{"formula": "LiAgSiS3", "sg": "Cc", "xc": "r2SCAN+rVV10", "compression modulus [GPa]": 50}
{"formula": "NaLi2Ni2O4", "sg": "C2/m", "xc": "r2SCAN+U", "elastic shear modulus [GPa]": 44, "E-modulus [GPa]": 109}